Simulation summary

1. NaMg3AlTe5 [No. 198]: r2SCAN+rVV10 area-averaged γ of the equilibrium crystal shape (ECS) 0.39 J/m², largest {hkl} Wulff area fraction 98 %, equilibrium morphology flatness 1, elongation of the crystal's equilibrium form 1, sphericity (Wulff construction) 0.91, ΔE_f (5 nm particle) -0.811 eV per atom
2. CsNd12Te14 [No. 25]: r2SCAN+rVV10 area-averaged γ of the equilibrium crystal shape (ECS) 0.40 J/m², largest {hkl} Wulff area fraction 63 %, equilibrium morphology flatness 2.9, elongation of the crystal's equilibrium form 1.08, sphericity (Wulff construction) 0.73, ΔE_f (5 nm particle) -1.534 eV per atom
3. beta-bismuth trioxide: DFT (r2SCAN) area-averaged γ of the equilibrium crystal shape (ECS) 0.38 J/m², largest {hkl} Wulff area fraction 57 %, equilibrium morphology flatness 1.11, elongation of the crystal's equilibrium form 1, sphericity (Wulff construction) 0.93, ΔE_f (5 nm particle) -1.222 eV per atom
4. Sr2MnTiO6 [No. 225]: r2SCAN+rVV10 area-averaged γ of the equilibrium crystal shape (ECS) 1.61 J/m², equilibrium morphology flatness 1, elongation of the crystal's equilibrium form 1, sphericity (Wulff construction) 0.98, ΔE_f (5 nm particle) -2.989 eV per atom
5. Ra4TiO6 [No. 63]: DFT (r2SCAN) area-averaged γ of the equilibrium crystal shape (ECS) 0.47 J/m², largest {hkl} Wulff area fraction 48 %, equilibrium morphology flatness 1.64, elongation of the crystal's equilibrium form 1.09, sphericity (Wulff construction) 0.82, ΔE_f (5 nm particle) -2.831 eV per atom
6. Ti4GeN3 [No. 166]: DFT (r2SCAN) area-averaged γ of the equilibrium crystal shape (ECS) 1.29 J/m², largest {hkl} Wulff area fraction 98 %, equilibrium morphology flatness 1, elongation of the crystal's equilibrium form 1.14, sphericity (Wulff construction) 0.81, ΔE_f (5 nm particle) -1.454 eV per atom
7. Tl2SiF6 [P63mc]: DFT (r2SCAN) area-averaged γ of the equilibrium crystal shape (ECS) 0.16 J/m², elongation of the crystal's equilibrium form 1, ΔE_f (5 nm particle) -2.849 eV per atom
8. Zr2TaPbC2 [No. 194]: DFT (r2SCAN) area-averaged γ of the equilibrium crystal shape (ECS) 1.64 J/m², largest {hkl} Wulff area fraction 27 %, equilibrium morphology flatness 1.13, elongation of the crystal's equilibrium form 1, sphericity (Wulff construction) 0.93, ΔE_f (5 nm particle) -0.553 eV per atom
9. CaHg2O2 [No. 15]: DFT (r2SCAN) area-averaged γ of the equilibrium crystal shape (ECS) 0.50 J/m², largest {hkl} Wulff area fraction 32 %, equilibrium morphology flatness 1.06, elongation of the crystal's equilibrium form 3.36, ΔE_f (5 nm particle) -1.415 eV per atom
10. K3Ir9In3Sn8 [No. 187]: r2SCAN+rVV10 area-averaged γ of the equilibrium crystal shape (ECS) 0.36 J/m², largest {hkl} Wulff area fraction 76 %, equilibrium morphology flatness 5.93, elongation of the crystal's equilibrium form 1, sphericity (Wulff construction) 0.57, ΔE_f (5 nm particle) -0.077 eV per atom
11. NaTi9S16 [P-3m1]: DFT (r2SCAN) area-averaged γ of the equilibrium crystal shape (ECS) 0.29 J/m², largest {hkl} Wulff area fraction 43 %, equilibrium morphology flatness 2.42, elongation of the crystal's equilibrium form 1, sphericity (Wulff construction) 0.77, ΔE_f (5 nm particle) -1.526 eV per atom
12. KNaBa5Sc4Sn4 [No. 107]: r2SCAN+rVV10 area-averaged γ of the equilibrium crystal shape (ECS) 0.39 J/m², largest {hkl} Wulff area fraction 59 %, equilibrium morphology flatness 2.91, elongation of the crystal's equilibrium form 1, sphericity (Wulff construction) 0.76, ΔE_f (5 nm particle) -0.405 eV per atom
13. LiSnSi3P4 [C2/m]: r2SCAN+rVV10 area-averaged γ of the equilibrium crystal shape (ECS) 0.41 J/m², largest {hkl} Wulff area fraction 40 %, equilibrium morphology flatness 1.11, elongation of the crystal's equilibrium form 2.89, sphericity (Wulff construction) 0.77, ΔE_f (5 nm particle) -0.176 eV per atom
14. Ba2Y2(CN2)5 [No. 12]: DFT (r2SCAN) area-averaged γ of the equilibrium crystal shape (ECS) 0.41 J/m², largest {hkl} Wulff area fraction 30 %, equilibrium morphology flatness 1.29, elongation of the crystal's equilibrium form 1.61, sphericity (Wulff construction) 0.83, ΔE_f (5 nm particle) -0.847 eV per atom
15. HfTaC2 [No. 166]: DFT (r2SCAN) area-averaged γ of the equilibrium crystal shape (ECS) 1.75 J/m², largest {hkl} Wulff area fraction 100 %, equilibrium morphology flatness 1, elongation of the crystal's equilibrium form 1, sphericity (Wulff construction) 0.81, ΔE_f (5 nm particle) -0.740 eV per atom
16. YTh5 [No. 164]: DFT (r2SCAN) area-averaged γ of the equilibrium crystal shape (ECS) 1.06 J/m², equilibrium morphology flatness 1.15, elongation of the crystal's equilibrium form 1, sphericity (Wulff construction) 0.92, ΔE_f (5 nm particle) 0.288 eV per atom
17. CsAlTe2 [No. 140]: r2SCAN+rVV10 area-averaged γ of the equilibrium crystal shape (ECS) 0.29 J/m², largest {hkl} Wulff area fraction 37 %, equilibrium morphology flatness 1, elongation of the crystal's equilibrium form 1.48, sphericity (Wulff construction) 0.93, ΔE_f (5 nm particle) -0.894 eV per atom
18. Ti4AlPbC2 [P63/mmc], face: (0 0 1): DFT (r2SCAN) area-averaged γ of the equilibrium crystal shape (ECS) 1.55 J/m², largest {hkl} Wulff area fraction 40 %, equilibrium morphology flatness 1.29, elongation of the crystal's equilibrium form 1, ΔE_f (5 nm particle) -0.516 eV per atom, {0001} Wulff area fraction 34 %
19. CsY16Ni14Bi14Te4 [Pm]: r2SCAN+rVV10 area-averaged γ of the equilibrium crystal shape (ECS) 0.48 J/m², largest {hkl} Wulff area fraction 74 %, equilibrium morphology flatness 4.99, ΔE_f (5 nm particle) -0.725 eV per atom
20. gold (Au) [No. 164]: r2SCAN+rVV10 area-averaged γ of the equilibrium crystal shape (ECS) 1.02 J/m², largest {hkl} Wulff area fraction 37 %, equilibrium morphology flatness 1.3, elongation of the crystal's equilibrium form 1, sphericity (Wulff construction) 0.92, ΔE_f (5 nm particle) 0.260 eV per atom [experiment: Au (Fm-3m): mean surface energy = 1.4 J/m² (solid-vapor)]
21. CdI2-type iridium ditelluride, face: (0 0 1): DFT (r2SCAN) area-averaged γ of the equilibrium crystal shape (ECS) 0.42 J/m², largest {hkl} Wulff area fraction 49 %, equilibrium morphology flatness 2.86, elongation of the crystal's equilibrium form 1, sphericity (Wulff construction) 0.76, ΔE_f (5 nm particle) -0.205 eV per atom
22. Ca3MgRu2Si2 [No. 129]: r2SCAN+rVV10 area-averaged γ of the equilibrium crystal shape (ECS) 0.97 J/m², largest {hkl} Wulff area fraction 47 %, equilibrium morphology flatness 2.14, elongation of the crystal's equilibrium form 1, sphericity (Wulff construction) 0.85, ΔE_f (5 nm particle) -0.320 eV per atom
23. BaCa6Bi2SiO6 [No. 63]: DFT (r2SCAN) area-averaged γ of the equilibrium crystal shape (ECS) 0.59 J/m², largest {hkl} Wulff area fraction 54 %, equilibrium morphology flatness 2.67, elongation of the crystal's equilibrium form 1.08, sphericity (Wulff construction) 0.78, ΔE_f (5 nm particle) -2.485 eV per atom
24. Rb2SrSb4O12 [No. 148]: r2SCAN+rVV10 area-averaged γ of the equilibrium crystal shape (ECS) 0.56 J/m², largest {hkl} Wulff area fraction 52 %, equilibrium morphology flatness 2.92, elongation of the crystal's equilibrium form 1, sphericity (Wulff construction) 0.77, ΔE_f (5 nm particle) -1.871 eV per atom
25. K5Pd7Sc5Te19 [No. 156]: r2SCAN+rVV10 area-averaged γ of the equilibrium crystal shape (ECS) 0.37 J/m², largest {hkl} Wulff area fraction 60 %, equilibrium morphology flatness 2.78, elongation of the crystal's equilibrium form 1, sphericity (Wulff construction) 0.74, ΔE_f (5 nm particle) -0.831 eV per atom
26. lithium rhenate(VII) (LiReO4) [No. 2]: DFT (r2SCAN) area-averaged γ of the equilibrium crystal shape (ECS) 0.13 J/m², largest {hkl} Wulff area fraction 34 %, equilibrium morphology flatness 1.19, elongation of the crystal's equilibrium form 1.63, sphericity (Wulff construction) 0.81, ΔE_f (5 nm particle) -1.971 eV per atom
27. K2C6ON8 [No. 70]: DFT (r2SCAN) (remark: with most of the surface rearranged) area-averaged γ of the equilibrium crystal shape (ECS) 0.42 J/m², largest {hkl} Wulff area fraction 57 %, equilibrium morphology flatness 1.26, elongation of the crystal's equilibrium form 2.55, ΔE_f (5 nm particle) -0.248 eV per atom
28. CsBa6TiRu4O18 [No. 164], face: (0 0 1): DFT-PBEsol area-averaged γ of the equilibrium crystal shape (ECS) 0.44 J/m², largest {hkl} Wulff area fraction 59 %, equilibrium morphology flatness 2.94, elongation of the crystal's equilibrium form 1, sphericity (Wulff construction) 0.74, ΔE_f (5 nm particle) -2.053 eV per atom
29. barium platinate (BaPtO3) [No. 12]: DFT (r2SCAN) area-averaged γ of the equilibrium crystal shape (ECS) 0.65 J/m², largest {hkl} Wulff area fraction 51 %, equilibrium morphology flatness 1.07, elongation of the crystal's equilibrium form 3.35, sphericity (Wulff construction) 0.78, ΔE_f (5 nm particle) -1.618 eV per atom
30. Bi12HfO20 [I23]: DFT (r2SCAN) area-averaged γ of the equilibrium crystal shape (ECS) 0.54 J/m², equilibrium morphology flatness 1, elongation of the crystal's equilibrium form 1, sphericity (Wulff construction) 0.97, ΔE_f (5 nm particle) -1.420 eV per atom
31. germanium (Ge) [No. 10]: r2SCAN+rVV10 area-averaged γ of the equilibrium crystal shape (ECS) 1.01 J/m², largest {hkl} Wulff area fraction 37 %, equilibrium morphology flatness 1.47, elongation of the crystal's equilibrium form 1.06, sphericity (Wulff construction) 0.90, ΔE_f (5 nm particle) 0.233 eV per atom [experiment: Ge (Fd-3m): surface energy = 1.06 J/m² ({111} implied)]
32. Bi2MgO6 [I4/m]: DFT (r2SCAN) (remark: with most of the surface rearranged) area-averaged γ of the equilibrium crystal shape (ECS) 0.68 J/m², largest {hkl} Wulff area fraction 32 %, equilibrium morphology flatness 1, elongation of the crystal's equilibrium form 1.63, sphericity (Wulff construction) 0.91, ΔE_f (5 nm particle) -1.215 eV per atom